Q: What does EAM (force field) give for the Fe-Ni-Al compound Fe$_4$NiAl$_5$ (P4/mmm)?
A: The lowest ω$_{opt}$(Γ) (< 0 if imaginary) is 76.26 cm-1.

Q: What does DFT-PBEsol give for YTaN$_2$O (Ima2)?
A: The lowest ω$_{opt}$(Γ) (< 0 if imaginary) is 79.40 cm-1, the average electronic part of the relative permittivity is 10.35 and the n$_∞$ (orientational average) is 3.218.

Task: estimate the r²SCAN+D3(BJ) result for ordered In$_{0.875}$Al$_{0.125}$P (Amm2).
Answer: lowest ω$_{opt}$(Γ) (< 0 if imaginary) 55.01 cm-1, average electronic part of the relative permittivity 9.181 and n$_∞$ (orientational average) 3.030

Q: What does MACE-MPA-0 (machine-learned potential) give for the rhenium iron cobalt germanide ReFeCoGe (F$\bar{4}$3m)?
A: The lowest ω$_{opt}$(Γ) (< 0 if imaginary) is 81.16 cm-1.

Q: What does PET-MAD-S 1.6 (machine-learned potential) give for ZnHg4S2Se3 (Imm2)?
A: The lowest ω$_{opt}$(Γ) (< 0 if imaginary) is 16.67 cm-1.

Task: estimate the PET-OMat-S (machine-learned potential) result for the hafnium ruthenium silicide HfRu$_3$Si$_4$ (Pm).
Answer: lowest ω$_{opt}$(Γ) (< 0 if imaginary) 74.92 cm-1

Q: What does DFT-PBEsol give for Ga$_4$Al$_2$As$_3$P$_3$ (P3m1)?
A: The lowest ω$_{opt}$(Γ) (< 0 if imaginary) is 41.57 cm-1.

Task: estimate the PET-OMAD-S (machine-learned potential) result for Ba4P2S (Fd-3m).
Answer: lowest ω$_{opt}$(Γ) (< 0 if imaginary) 30.68 cm-1

Task: estimate the PET-OMat-S (machine-learned potential) result for La3Ru2Zn4 (C2/m).
Answer: lowest ω$_{opt}$(Γ) (< 0 if imaginary) 34.08 cm-1

Q: What does PET-OMAD-S (machine-learned potential) give for PbZnSSe (P2/m)?
A: The lowest ω$_{opt}$(Γ) (< 0 if imaginary) is -129.8 cm-1.

Task: estimate the PET-MAD-S 1.6+D3(BJ) (machine-learned potential) result for C$_6$H$_5$IN$_2$ (P$\bar{1}$).
Answer: lowest ω$_{opt}$(Γ) (< 0 if imaginary) 52.93 cm-1

Task: estimate the MACE-MPA-0 (machine-learned potential) result for Cd4S2SeTe (P3m1) (-3% uniaxial strain along [0001]).
Answer: lowest ω$_{opt}$(Γ) (< 0 if imaginary) 26.11 cm-1

Q: What does DFT-PBEsol give for the Hf-Zn-Ga compound HfZn$_3$Ga$_3$ (R$\bar{3}$m)?
A: The lowest ω$_{opt}$(Γ) (< 0 if imaginary) is 55.30 cm-1.

Q: What does DFT-PBEsol give for HgSbP (R3m)?
A: The lowest ω$_{opt}$(Γ) (< 0 if imaginary) is 34.87 cm-1.

Task: estimate the SG4 result for the potassium vanadium selenide KVSe$_2$ (P6$_3$/mmc).
Answer: lowest ω$_{opt}$(Γ) (< 0 if imaginary) 44.61 cm-1

Q: What does MACE-MPA-0 (machine-learned potential) give for the cobalt aluminum germanide CoAl$_6$Ge$_2$ (P$\bar{6}$)?
A: The lowest ω$_{opt}$(Γ) (< 0 if imaginary) is -75.92 cm-1.

Q: What does DFT-r2SCAN give for Mn4Co3Fe (P4/mmm) (remark: doubtful)?
A: The lowest ω$_{opt}$(Γ) (< 0 if imaginary) is 108.9 cm-1.

Task: estimate the DFT-PBEsol result for the Co-Pt compound CoPt$_3$ (I4/mmm).
Answer: lowest ω$_{opt}$(Γ) (< 0 if imaginary) 108.3 cm-1

Task: estimate the rev-vdW-DF2 result for Li$_4$NI (P4/nmm).
Answer: lowest ω$_{opt}$(Γ) (< 0 if imaginary) -208.4 cm-1

Q: What does PET-OMat-S (machine-learned potential) give for Co2Cu4Al (C2/m)?
A: The lowest ω$_{opt}$(Γ) (< 0 if imaginary) is 116.7 cm-1.

Task: estimate the DFT-PBEsol result for the Hf-Ta-Ir-Zn compound HfTa$_2$Ir$_3$Zn$_6$ (Cmm2).
Answer: lowest ω$_{opt}$(Γ) (< 0 if imaginary) 67.22 cm-1

Task: estimate the DFT-PBEsol result for HgMgS2 (R3m).
Answer: lowest ω$_{opt}$(Γ) (< 0 if imaginary) 43.16 cm-1

Q: What does rev-vdW-DF2 give for Sb$_2$Se$_2$S (R3m)?
A: The lowest ω$_{opt}$(Γ) (< 0 if imaginary) is 52.89 cm-1.

Q: What does PET-OMat-S+D3(BJ) (machine-learned potential) give for CdMgSeTe (R3m)?
A: The lowest ω$_{opt}$(Γ) (< 0 if imaginary) is 35.10 cm-1.